Compound, Space group, Case, Functional, Remark, Result
MoCl₄* + SiI₃* → MoCl₃* + SiClI₃* on tetragonal MoSi₂(112) (Si termination), -, -, harmonic transition-state theory on optB88-vdW//rev-vdW-DF2, the same calculation in rev-vdW-DF2 missed its lab check on barriers; an adsorbate has partly split; the surface itself rearranges; further bonds break past the saddle, "lg(k_rev/s⁻¹) at 300 °C, site-normalised, unit coverages -5.5"
the gas-phase dissociative ionization e⁻ + CrCl → Cr + Cl⁺ + 2 e⁻, -, -, PBE0-D3(BJ)//ωB97X-D3(BJ), not checked against measurements, 0 K thermochemical limit for the reaction 16.74 eV
dissociation of adsorbed CoCl into adsorbed Co and Cl on Co(0001), -, -, optB88-vdW//rev-vdW-DF2, the same calculation in rev-vdW-DF2 missed its lab check; the saddle has no imaginary mode on a rigid slab, transition-state energy relative to the adsorbed reactant 0.18 eV
alpha-Al₂O₃, "R3̄c, no. 167", "substitutional Mo on the Al site (Mo_Al), lowest-energy configuration for each charge state", DD-r2SCAN, not checked against measurements, "Ω_rel for q = +1 with EF at the valence-band maximum 8.0 Å^3; trace of the relaxation volume tensor for q = +1, EF at the CBM 16.1 Å^3"